Relaxed structures from a DFT study of interstitial O near the interface of Al2SiO5 on GaN(0001)

They can include metastable forms and reference structures, such as a clean host or a free molecule. Learned potentials proposed many of the starting structures, and made any amorphous part.

A periodic cell (Al30Ga75H4N75O77Si15, charge +2, net moment 2 μB), relaxed in HSE06:
276
Lattice="11.4785 0 0 -0.4415 11.47 0 0.5053 -0.5656 23.5528" pbc="T T T"
N 3.609 0.918 0.041
N 8.102 5.523 0.036
N 1.024 10.128 0.038
N 0.49 1.654 0.057
N 2.708 3.94 0.084
N 10.312 7.828 0.052
N 9.411 10.857 0.07
Ga 8.494 0.716 0.481
Ga 5.412 1.457 0.492
Ga 7.584 3.708 0.523
Ga 3.612 7.562 0.538
Ga 5.913 9.827 0.55
Ga 10.708 2.99 0.64
Ga 4.501 4.433 0.601
Ga 1.447 5.279 0.629
Ga 9.899 5.988 0.609
N 4.968 6.275 0.576
Ga 6.781 6.826 0.593
Ga 2.829 10.573 0.602
Ga 2.258 2.176 0.698
Ga 0.598 8.332 0.656
Ga 8.961 9.07 0.699
Ga -0.31 11.372 0.71
N 8.496 0.677 2.47
N 5.425 1.411 2.481
N 7.619 3.725 2.502
N 5.886 9.866 2.514
N 2.3 2.181 2.625
N 10.709 2.967 2.588
N 4.51 4.399 2.603
N 1.446 5.276 2.579
N 9.857 6.022 2.565
Ga 4.988 6.262 2.635
N 6.833 6.814 2.594
N 3.588 7.606 2.648
N 0.555 8.337 2.586
N 8.963 9.096 2.622
N 2.765 10.631 2.556
N -0.327 11.368 2.631
Ga 4.111 9.392 3.144
Ga 6.749 0.17 3.162
Ga 3.664 0.93 3.197
Ga 0.541 1.685 3.246
Ga 8.931 2.454 3.159
Ga 5.869 3.19 3.162
Ga 2.756 3.977 3.209
Ga 11.163 4.747 3.207
Ga 8.084 5.496 3.177
Ga 1.841 7.048 3.204
Ga 10.273 7.807 3.221
Ga 7.186 8.585 3.205
Ga 1.018 10.111 3.236
Ga 9.371 10.888 3.212
N 6.74 0.156 5.132
N 8.946 2.442 5.121
N 5.874 3.197 5.126
N 8.08 5.489 5.14
O 5.051 6.196 5.068
N 4.1 9.36 5.122
N 3.647 0.924 5.161
N 0.555 1.684 5.194
N 2.761 3.995 5.172
N 11.168 4.746 5.16
N 1.87 7.044 5.163
N 10.276 7.817 5.174
N 7.154 8.575 5.166
N 1.005 10.111 5.189
N 9.378 10.873 5.165
Ga 3.699 7.52 5.37
Ga 4.537 4.424 5.748
Ga 6.797 6.78 5.749
Ga 11.582 -0.098 5.829
Ga 8.5 0.675 5.786
Ga 5.414 1.422 5.778
Ga 2.319 2.199 5.812
Ga 10.702 2.962 5.779
Ga 7.632 3.705 5.768
Ga 1.443 5.265 5.804
Ga 9.849 6.022 5.773
Ga 0.558 8.343 5.827
Ga 8.934 9.092 5.795
Ga 5.841 9.856 5.802
Ga 2.76 10.616 5.825
N 4.023 7.208 7.295
N 8.496 0.681 7.737
N 5.389 1.423 7.727
N 10.697 2.969 7.73
N 7.62 3.711 7.721
N 4.538 4.425 7.697
N 9.862 6.033 7.718
N 6.787 6.764 7.696
N 8.884 9.102 7.749
N 11.554 -0.087 7.794
N 2.291 2.242 7.779
N 1.436 5.293 7.753
N 0.472 8.397 7.781
N 5.801 9.86 7.763
N 2.703 10.699 7.794
N 3.271 7.918 8.007
Ga 8.115 5.493 8.311
Ga 6.739 0.192 8.363
Ga 3.62 0.99 8.418
Ga 0.52 1.699 8.397
Ga 8.949 2.455 8.38
Ga 5.86 3.177 8.363
Ga 2.757 4.023 8.401
Ga 11.148 4.73 8.365
Ga 5.162 6.066 8.422
Ga 10.2 7.839 8.375
Ga 7.13 8.572 8.383
Ga 9.341 10.869 8.426
Ga 1.596 7.042 8.505
Ga 0.96 10.159 8.494
Ga 4.07 9.61 8.565
N 8.064 5.542 10.231
N 6.705 0.224 10.284
N 8.944 2.487 10.335
N 5.81 3.263 10.302
N 11.156 4.749 10.307
N 4.931 6.261 10.318
N 10.28 7.813 10.311
N 7.12 8.572 10.321
N 3.629 0.935 10.383
N 0.497 1.696 10.358
N 2.731 4.019 10.36
N 1.825 7.056 10.379
N 9.296 10.861 10.396
N 4.06 9.349 10.456
N 0.96 10.177 10.507
Ga 2.274 2.216 10.896
Ga 7.594 3.786 10.858
Ga 9.822 6.034 10.86
Ga 6.718 6.779 10.9
Ga 8.437 0.718 10.977
Ga 5.396 1.468 10.952
Ga 10.69 3.001 10.985
Ga 4.491 4.502 11.043
Ga 1.41 5.284 10.998
Ga 0.531 8.347 11.009
Ga 8.895 9.032 11.014
Ga 5.851 9.898 10.97
Ga 11.463 -0.053 11.056
Ga 3.606 7.53 11.079
Ga 2.776 10.635 11.166
H 9.038 8.719 12.504
O 7.552 3.822 12.699
O 9.771 5.661 12.692
O 6.816 6.393 12.671
O 5.984 10.387 12.666
O 8.34 1.08 12.839
O 5.442 1.823 12.804
O 2.223 2.077 12.753
O 3.516 7.066 12.842
O 0.923 8.204 12.806
O 11.058 0.372 12.897
O 11.098 3.153 12.879
O 4.147 4.166 12.885
O 1.141 5.465 12.866
O 3.266 10.543 12.92
Al 7.105 2.258 13.42
Al 0.594 1.765 13.514
Al 11.109 4.823 13.496
Al 8.174 5.427 13.499
Al 3.854 2.247 13.601
Al 2.107 6.682 13.777
Al 9.483 0.172 13.907
O 8.114 10.082 14.048
Si 6.432 10.071 14.145
Si 0.52 8.842 14.242
Al 6.346 7.039 14.282
Si 4.247 4.78 14.412
Si 2.828 10.848 14.42
O 10.465 8.911 14.539
O 1.303 10.233 14.467
O 8.117 7.034 14.593
O 5.908 8.633 14.621
O 3.434 0.95 14.716
O 5.52 5.614 14.824
O 8.734 4.471 14.859
Al 8.806 8.629 14.892
O 2.902 5.506 15.039
O 7.118 2.341 15.093
O 4.079 3.275 15.107
O 1.127 7.549 15.11
O 6.469 -0.321 15.241
O 0.741 1.656 15.179
O 11.174 5.231 15.261
O 9.696 0.716 15.493
O 3.512 10.297 15.853
Si 9.744 4.734 16.011
Al 11.549 6.735 16.455
O 8.518 9.161 16.475
Al 0.992 0.765 16.571
Si 6.648 2.403 16.575
Al 5.545 -0.343 16.681
Al 3.538 2.351 16.66
O 5.264 1.512 16.843
O 10.071 3.342 16.817
O 1.725 3.471 16.849
Al 2.717 5 16.88
O 9.681 6.092 16.934
O 0.71 10.525 16.898
Al 9.448 1.336 17.034
O 6.539 3.87 17.176
O 2.621 0.943 17.298
O 1.445 6.149 17.414
Al 2.587 10.615 17.394
O 3.866 6.564 17.489
O 11.116 8.106 17.457
O 7.744 1.631 17.579
Al 11.687 3.213 17.628
O 6.737 6.792 17.569
O 3.909 3.83 17.706
O 11.272 1.371 17.872
Si 8.114 9.684 17.894
O 6.515 10.165 17.889
Si 0.356 9.382 18.012
O 9.364 -0.314 18.23
Al 8.435 6.735 18.176
Si 5.302 6.868 18.246
O 1.996 9.015 18.194
O 4.147 10.773 18.219
Al 2.446 7.289 18.396
Al 5.457 3.997 18.504
O 8.395 8.406 18.874
O 11.333 4.152 19.044
O 4.882 8.18 19.1
Al 5.304 9.876 19.147
O 11.225 10.182 19.239
Al 10.728 0.141 19.262
O 8.815 5.319 19.262
O 5.357 5.585 19.326
Al 7.566 1.882 19.449
O 9.226 2.578 19.415
Si 9.814 4.126 19.611
O 6.149 2.896 19.668
O 2.233 6.92 20.023
O 7.355 0.302 20.2
O 10.697 0.922 20.901
Al 5.607 5.982 21.037
O 5.461 9.979 20.952
O 10.22 3.861 21.237
O 1.76 -0.376 21.305
O 1.436 2.564 21.313
O 2.411 4.697 21.324
O 9.469 7.237 21.285
O 6.383 7.508 21.269
O 8.12 9.802 21.35
O 4.595 2.419 21.444
O 7.728 2.399 21.354
O 0.307 8.621 21.441
O 2.99 9.082 21.365
Al 9.477 2.207 21.518
O 0.446 6.045 21.484
Si 2.423 6.327 21.501
Si 6.855 10.77 21.455
Si 6.16 2.97 21.553
Al 0.53 4.218 21.594
O 4.1 6.684 21.611
Al 7.998 8.091 21.627
Al 4.635 8.474 21.63
Al 0.841 0.986 21.75
O 6.241 4.574 21.681
Al 3.085 3.149 21.793
Si 1.563 9.598 21.817
Si 10.946 7.3 21.856
H 4.067 0.388 22.575
H 8.619 4.981 22.571
H 9.909 10.219 22.605
N 7.215 -0.374 23.234
N 9.492 1.925 23.415
N 6.316 2.659 23.439
N 2.335 6.518 23.391
N 11.719 4.162 23.516
N 7.777 8.018 23.541
N 4.666 8.756 23.528

A periodic cell (Al30Ga75H4N75O77Si15, charge +1, net moment 1 μB), relaxed in HSE06:
276
Lattice="11.4785 0 0 -0.4415 11.47 0 0.5053 -0.5656 23.5528" pbc="T T T"
N 3.591 0.943 0.031
N 7.242 8.621 0.036
N 0.999 10.153 0.034
N 0.473 1.68 0.06
N 2.7 3.982 0.104
N 8.079 5.566 0.074
N 10.287 7.862 0.06
N 9.382 10.887 0.068
Ga 8.462 0.74 0.483
Ga 5.395 1.509 0.477
Ga 7.58 3.746 0.534
Ga 4.528 4.536 0.549
Ga 3.643 7.556 0.508
Ga 5.855 9.85 0.543
Ga 10.684 3.024 0.623
Ga 1.41 5.329 0.594
Ga 9.877 6.023 0.598
Ga 6.704 6.844 0.607
Ga 0.587 8.353 0.644
Ga 2.823 10.565 0.568
Ga 2.243 2.201 0.675
Ga 8.94 9.096 0.708
Ga -0.332 11.39 0.697
N 8.477 0.703 2.473
N 5.409 1.459 2.463
N 7.604 3.752 2.51
N 4.533 4.521 2.54
N 3.624 7.58 2.514
N 5.855 9.898 2.515
N 2.761 10.627 2.535
N 2.3 2.216 2.63
N 10.688 2.998 2.575
N 1.422 5.326 2.566
N 9.832 6.052 2.562
N 6.735 6.826 2.569
N 0.564 8.353 2.579
N 8.954 9.113 2.627
N -0.343 11.389 2.617
Ga 2.762 4.046 3.031
Ga 5.845 3.234 3.142
Ga 4.96 6.321 3.14
Ga 6.725 0.198 3.159
Ga 3.67 0.92 3.152
Ga 0.506 1.708 3.206
Ga 8.913 2.479 3.163
Ga 11.14 4.779 3.193
Ga 8.051 5.538 3.166
Ga 1.894 7.097 3.205
Ga 10.278 7.83 3.218
Ga 7.164 8.611 3.185
Ga 4.091 9.356 3.156
Ga 1.009 10.133 3.22
Ga 9.352 10.908 3.21
O 2.77 4.087 5.048
N 6.723 0.199 5.127
N 3.645 0.936 5.117
N 8.935 2.473 5.126
N 5.822 3.233 5.112
N 11.165 4.756 5.147
N 8.054 5.527 5.128
N 4.957 6.317 5.102
N 7.165 8.61 5.138
N 4.083 9.367 5.123
N 0.538 1.708 5.159
N 1.885 7.092 5.152
N 10.277 7.832 5.167
N 0.996 10.142 5.171
N 9.37 10.901 5.156
Ga 2.32 2.214 5.598
Ga 11.571 -0.088 5.825
Ga 8.489 0.696 5.789
Ga 5.391 1.455 5.788
Ga 10.695 2.978 5.796
Ga 7.608 3.74 5.76
Ga 4.606 4.565 5.768
Ga 1.381 5.367 5.794
Ga 9.819 6.043 5.77
Ga 6.732 6.823 5.751
Ga 3.659 7.592 5.786
Ga 0.554 8.37 5.818
Ga 8.931 9.107 5.783
Ga 5.84 9.878 5.78
Ga 2.763 10.615 5.814
N 2.442 2.752 7.408
N 8.502 0.688 7.737
N 5.359 1.447 7.736
N 10.708 2.962 7.745
N 7.59 3.726 7.709
N 4.583 4.586 7.689
N 1.407 5.392 7.709
N 9.839 6.022 7.708
N 6.739 6.815 7.696
N 3.661 7.547 7.726
N 8.925 9.074 7.732
N 5.838 9.87 7.734
N 11.511 -0.155 7.781
N 0.552 8.387 7.764
N 2.766 10.521 7.771
Ga 6.733 0.195 8.347
Ga 8.058 5.529 8.302
N 2.217 1.825 8.354
Ga 8.919 2.479 8.382
Ga 5.811 3.24 8.372
Ga 2.825 4.308 8.406
Ga 11.163 4.754 8.368
Ga 5.005 6.329 8.403
Ga 1.882 7.139 8.394
Ga 10.273 7.815 8.356
Ga 7.166 8.584 8.36
Ga 4.102 9.283 8.432
Ga 9.313 10.827 8.435
Ga 3.753 0.708 8.543
Ga 0.327 1.575 8.524
Ga 0.984 10.146 8.482
N 8.075 5.54 10.223
N 6.73 0.22 10.262
N 8.931 2.493 10.335
N 5.803 3.255 10.308
N 2.749 4.049 10.318
N 11.171 4.744 10.307
N 4.953 6.255 10.349
N 1.895 7.06 10.317
N 10.306 7.804 10.288
N 7.145 8.561 10.295
N 0.414 1.657 10.443
N 4.089 9.271 10.379
N 9.302 10.836 10.412
N 3.7 0.83 10.474
N 0.982 10.167 10.493
Ga 2.284 2.179 10.705
Ga 9.832 6.033 10.849
Ga 7.586 3.795 10.857
Ga 6.728 6.774 10.89
Ga 0.575 8.319 10.947
Ga 5.854 9.879 10.903
Ga 8.448 0.708 10.976
Ga 5.437 1.45 10.98
Ga 10.669 3.012 11.025
Ga 4.501 4.507 11.05
Ga 1.427 5.304 10.976
Ga 8.906 9.001 11.007
Ga 11.47 -0.101 11.108
Ga 3.644 7.506 11.112
Ga 2.828 10.535 11.174
H 9.02 8.627 12.489
O 2.235 2.116 12.64
O 6.033 10.385 12.599
O 7.581 3.836 12.702
O 9.793 5.678 12.689
O 6.85 6.402 12.669
O 0.943 8.18 12.749
O 8.369 1.096 12.84
O 5.481 1.839 12.814
O 11.097 0.357 12.937
O 11.087 3.166 12.902
O 4.153 4.159 12.901
O 1.17 5.452 12.864
O 3.558 7.031 12.874
O 3.313 10.269 12.918
Al 7.132 2.272 13.428
Al 0.652 1.791 13.472
Al 3.839 2.237 13.549
Al 11.123 4.836 13.508
Al 8.2 5.436 13.507
Al 2.154 6.637 13.794
Al 9.518 0.193 13.905
O 8.153 10.097 14.01
Si 6.465 10.086 14.086
Si 0.547 8.806 14.183
Al 6.348 7.036 14.27
Si 4.273 4.75 14.436
Si 2.866 10.753 14.37
O 3.447 0.857 14.538
O 10.492 8.836 14.488
O 1.318 10.192 14.454
O 8.118 7.029 14.617
O 5.949 8.65 14.58
O 5.557 5.587 14.823
O 8.807 4.485 14.861
Al 8.828 8.626 14.853
O 0.822 1.756 15.149
O 7.16 2.408 15.098
O 4.072 3.231 15.106
O 2.955 5.503 15.099
O 1.176 7.537 15.072
O 6.492 -0.288 15.162
O 11.209 5.271 15.277
O 9.755 0.759 15.482
O 3.557 10.295 15.842
Si 9.782 4.779 16.039
Al 0.11 6.781 16.428
O 8.607 9.232 16.42
Al 1.08 0.869 16.543
Al 5.615 -0.36 16.639
Si 6.697 2.449 16.582
Al 3.654 2.431 16.741
O 5.325 1.538 16.826
O 10.117 3.406 16.884
O 0.779 10.626 16.887
Al 9.503 1.362 17.023
O 1.771 3.536 16.993
Al 2.777 5.063 16.964
O 9.698 6.139 16.954
O 6.622 3.899 17.228
O 2.713 1.013 17.261
O 1.471 6.208 17.419
O 11.178 8.185 17.382
Al 2.661 10.671 17.38
O 7.792 1.625 17.544
Al 0.24 3.266 17.725
O 4.025 3.915 17.726
O 3.898 6.637 17.696
O 6.711 6.797 17.752
Si 8.149 9.712 17.833
O 6.539 10.147 17.769
O 11.318 1.412 17.876
Si 0.407 9.454 17.962
O 9.381 -0.271 18.228
Al 8.437 6.755 18.224
O 2.036 9.083 18.183
O 4.218 10.83 18.204
Al 2.418 7.353 18.44
Si 5.319 6.918 18.531
Al 5.569 4.104 18.589
O 8.45 8.459 18.826
Al 10.767 0.164 19.243
O 11.332 4.108 19.201
Al 5.442 10.082 19.21
O 11.26 10.212 19.207
O 8.842 5.33 19.267
O 4.964 8.321 19.292
Al 7.541 1.746 19.392
O 9.167 2.561 19.47
O 6.197 2.836 19.645
O 5.376 5.6 19.553
Si 9.764 4.109 19.668
O 7.102 0.098 19.97
O 2.077 6.98 20.044
O 10.695 0.92 20.895
O 5.354 10.042 21.073
O 1.753 -0.354 21.309
O 7.662 1.992 21.345
O 1.427 2.584 21.316
O 10.116 3.84 21.299
O 2.329 4.743 21.317
O 9.397 7.314 21.305
O 6.357 7.507 21.344
O 8.042 9.865 21.346
O 4.612 2.641 21.428
O 2.93 9.055 21.366
Al 9.438 2.16 21.516
Si 6.244 2.954 21.5
Al 0.462 4.249 21.544
O 6.696 4.495 21.504
Al 5.668 5.889 21.492
O 0.307 6.05 21.474
Si 2.413 6.375 21.487
O 4.05 6.693 21.508
Al 4.614 8.448 21.502
O 0.235 8.667 21.456
Si 6.759 10.812 21.469
Al 7.935 8.148 21.684
Al 0.836 1.008 21.75
Al 3.052 3.227 21.799
Si 1.524 9.607 21.81
Si 10.882 7.333 21.855
H 4.04 0.384 22.566
H 8.547 5.009 22.608
H 9.885 10.242 22.604
N 7.184 -0.328 23.246
N 9.47 1.945 23.419
N 6.324 2.705 23.415
N 2.317 6.546 23.366
N 11.692 4.189 23.502
N 5.481 5.736 23.527
N 4.638 8.757 23.482

A periodic cell (Al30Ga75H4N75O77Si15, charge +1, net moment 1 μB), relaxed in HSE06:
276
Lattice="11.4785 0 0 -0.4415 11.47 0 0.5053 -0.5656 23.5528" pbc="T T T"
N 3.578 0.932 0.029
N 7.227 8.609 0.039
N 0.99 10.139 0.032
N 0.456 1.67 0.057
N 2.685 3.97 0.102
N 8.065 5.56 0.074
N 10.278 7.854 0.06
N 9.366 10.874 0.057
Ga 8.449 0.73 0.476
Ga 5.381 1.499 0.477
Ga 7.564 3.74 0.529
Ga 3.629 7.546 0.515
Ga 5.84 9.839 0.545
Ga 10.666 3.019 0.611
Ga 4.509 4.525 0.556
Ga 1.399 5.316 0.599
Ga 9.865 6.014 0.596
Ga 6.688 6.833 0.612
Ga 0.577 8.341 0.648
Ga 2.811 10.556 0.57
Ga 2.228 2.189 0.67
Ga 8.926 9.085 0.706
Ga -0.348 11.373 0.683
N 8.462 0.692 2.461
N 5.394 1.452 2.463
N 7.582 3.749 2.503
N 3.608 7.571 2.525
N 5.838 9.885 2.516
N 2.75 10.622 2.539
N 2.275 2.197 2.624
N 10.66 2.998 2.557
N 4.505 4.508 2.553
N 1.414 5.306 2.577
N 9.82 6.045 2.561
N 6.716 6.814 2.573
N 0.557 8.338 2.585
N 8.938 9.098 2.623
N -0.362 11.364 2.599
Ga 2.741 4.014 3.048
Ga 8.888 2.472 3.148
Ga 5.829 3.229 3.142
Ga 4.942 6.309 3.148
Ga 6.712 0.187 3.152
Ga 3.655 0.917 3.155
Ga 0.466 1.693 3.171
Ga 11.126 4.77 3.192
Ga 8.039 5.531 3.165
Ga 1.881 7.077 3.219
Ga 10.267 7.822 3.217
Ga 7.148 8.6 3.186
Ga 4.075 9.349 3.164
Ga 0.998 10.123 3.218
Ga 9.334 10.895 3.199
N 6.712 0.187 5.114
N 3.638 0.952 5.122
N 0.454 1.686 5.096
N 8.893 2.468 5.104
N 5.809 3.237 5.108
O 2.743 4.003 5.115
N 11.158 4.753 5.145
N 8.048 5.527 5.127
N 4.936 6.302 5.112
N 7.148 8.599 5.138
N 4.065 9.367 5.136
N 9.345 10.884 5.142
N 1.876 7.055 5.172
N 10.273 7.832 5.166
N 0.995 10.135 5.173
Ga 2.23 2.137 5.607
Ga 11.544 -0.105 5.803
Ga 8.478 0.69 5.777
Ga 5.402 1.456 5.777
Ga 10.646 2.979 5.766
Ga 7.589 3.745 5.758
Ga 4.584 4.549 5.78
Ga 1.385 5.318 5.82
Ga 9.816 6.043 5.769
Ga 6.718 6.814 5.753
Ga 3.646 7.587 5.795
Ga 0.555 8.357 5.818
Ga 8.917 9.097 5.779
Ga 5.83 9.873 5.781
Ga 2.757 10.635 5.824
N 1.827 2.114 7.46
N 8.527 0.686 7.725
N 5.473 1.455 7.713
N 10.587 3.015 7.706
N 7.569 3.757 7.705
N 4.557 4.577 7.697
N 1.468 5.263 7.739
N 9.854 6.04 7.706
N 6.732 6.815 7.698
N 3.653 7.572 7.736
N 8.923 9.073 7.728
N 5.835 9.87 7.735
N 11.512 -0.167 7.763
N 0.583 8.373 7.766
N 2.769 10.646 7.79
Ga 6.779 0.182 8.345
Ga 8.067 5.543 8.301
Ga 0.24 1.628 8.391
N 2.705 2.321 8.448
Ga 8.867 2.493 8.377
Ga 5.817 3.256 8.379
Ga 11.159 4.75 8.366
Ga 4.995 6.335 8.405
Ga 1.891 7.086 8.397
Ga 10.285 7.829 8.352
Ga 7.163 8.583 8.361
Ga 4.084 9.324 8.435
Ga 9.323 10.824 8.428
Ga 2.887 4.225 8.549
Ga 1.001 10.162 8.478
Ga 3.877 0.811 8.562
N 8.088 5.557 10.223
N 6.753 0.23 10.262
N 0.463 1.694 10.311
N 8.945 2.504 10.33
N 5.814 3.275 10.32
N 11.188 4.766 10.304
N 1.897 7.077 10.318
N 10.317 7.822 10.282
N 7.16 8.579 10.297
N 4.969 6.277 10.354
N 4.096 9.289 10.379
N 9.324 10.855 10.402
N 3.739 0.849 10.49
N 2.779 4.116 10.464
N 1.001 10.191 10.479
Ga 2.319 2.21 10.691
Ga 9.846 6.05 10.845
Ga 7.604 3.809 10.86
Ga 6.744 6.793 10.891
Ga 0.584 8.347 10.937
Ga 5.864 9.892 10.903
Ga 11.502 -0.055 11.048
Ga 8.469 0.722 10.973
Ga 5.471 1.464 11
Ga 10.703 3.022 10.983
Ga 1.429 5.341 11.022
Ga 8.925 9.021 11.004
Ga 4.541 4.545 11.113
Ga 3.648 7.521 11.112
Ga 2.844 10.559 11.171
H 9.036 8.639 12.484
O 2.252 2.106 12.634
O 6.034 10.402 12.601
O 7.592 3.846 12.705
O 9.799 5.691 12.683
O 6.845 6.401 12.672
O 0.939 8.213 12.736
O 8.385 1.108 12.837
O 5.503 1.846 12.832
O 11.116 0.392 12.887
O 11.114 3.175 12.869
O 4.197 4.161 12.95
O 1.16 5.476 12.899
O 3.558 7.034 12.874
O 3.316 10.281 12.918
Al 7.154 2.283 13.436
Al 0.673 1.804 13.464
Al 11.114 4.838 13.515
Al 8.211 5.446 13.502
Al 3.855 2.247 13.557
Al 2.175 6.631 13.821
Al 9.544 0.201 13.883
O 8.168 10.109 13.995
Si 6.48 10.099 14.083
Si 0.557 8.82 14.177
Al 6.361 7.043 14.275
Si 2.873 10.764 14.371
O 3.462 0.867 14.547
Si 4.3 4.749 14.481
O 10.503 8.851 14.496
O 1.325 10.207 14.459
O 8.132 7.033 14.608
O 5.968 8.66 14.574
O 8.839 4.485 14.843
Al 8.837 8.635 14.842
O 5.575 5.603 14.858
O 0.83 1.761 15.142
O 7.18 2.416 15.107
O 4.088 3.228 15.135
O 2.971 5.502 15.123
O 1.188 7.55 15.068
O 6.508 -0.284 15.169
O 11.215 5.281 15.287
O 9.774 0.758 15.467
O 3.563 10.298 15.841
Si 9.788 4.784 16.044
Al 0.116 6.79 16.42
O 8.592 9.233 16.408
Al 1.086 0.883 16.543
Al 5.621 -0.37 16.641
Si 6.707 2.446 16.589
O 5.34 1.529 16.834
Al 3.678 2.418 16.753
O 10.113 3.413 16.893
O 0.781 10.638 16.891
Al 9.505 1.34 17.013
O 1.751 3.541 17.012
Al 2.766 5.054 16.984
O 9.687 6.142 16.957
O 6.619 3.895 17.236
O 2.718 1.016 17.265
O 1.466 6.214 17.422
O 11.173 8.194 17.367
Al 2.662 10.671 17.378
O 7.802 1.621 17.548
Al 11.704 3.269 17.745
O 4.018 3.904 17.741
O 3.891 6.627 17.706
O 6.703 6.793 17.756
Si 8.144 9.705 17.826
O 6.534 10.14 17.769
O 11.31 1.412 17.876
Si 0.405 9.459 17.955
O 9.381 -0.279 18.217
Al 8.43 6.75 18.223
O 2.033 9.083 18.179
O 4.216 10.826 18.206
Al 2.415 7.354 18.445
Si 5.312 6.911 18.537
Al 5.565 4.098 18.597
O 8.45 8.456 18.818
Al 10.761 0.158 19.24
O 11.32 4.104 19.226
Al 5.437 10.076 19.212
O 11.256 10.208 19.205
O 8.829 5.328 19.272
O 4.957 8.316 19.294
Al 7.532 1.736 19.395
O 9.152 2.561 19.488
O 6.187 2.824 19.647
O 5.371 5.593 19.559
Si 9.747 4.109 19.682
O 7.098 0.085 19.968
O 2.068 6.976 20.046
O 10.683 0.913 20.891
O 5.343 10.035 21.076
O 1.742 -0.362 21.311
O 1.414 2.575 21.313
O 10.097 3.84 21.313
O 2.318 4.734 21.313
O 9.387 7.306 21.307
O 6.344 7.496 21.348
O 8.029 9.852 21.348
O 7.643 1.976 21.35
O 4.597 2.628 21.427
O 2.922 9.05 21.362
Al 9.422 2.155 21.512
Si 6.228 2.941 21.504
Al 0.45 4.243 21.536
O 6.681 4.483 21.508
Al 5.654 5.879 21.497
O 0.3 6.046 21.474
Si 2.399 6.365 21.489
O 4.037 6.684 21.512
Al 4.603 8.44 21.504
O 0.224 8.66 21.454
Si 6.749 10.803 21.471
Al 0.822 0.999 21.748
Al 7.922 8.136 21.689
Al 3.038 3.217 21.797
Si 1.515 9.598 21.808
Si 10.872 7.327 21.856
H 4.028 0.371 22.564
H 8.536 5.006 22.608
H 9.864 10.226 22.593
N 7.17 -0.339 23.246
N 9.452 1.937 23.413
N 6.306 2.696 23.418
N 2.306 6.533 23.37
N 11.682 4.183 23.498
N 5.465 5.724 23.534
N 4.623 8.746 23.485
